Computed values

We ran RPBE on rescaled r²SCAN geometries on C trapped at a vacancy of Si in NiSi2 (Fm-3m) (C next to 4 Si, one Ni atom moved from its own site to a site of Si) (remark: not checked against measurements) and found that its binding energy of interstitial C to the vacancy (positive if they attract, without zero-point energy) is 0.89 eV and its binding energy of interstitial C to the vacancy (positive if they attract, with zero-point energy from r2SCAN) is 0.90 eV.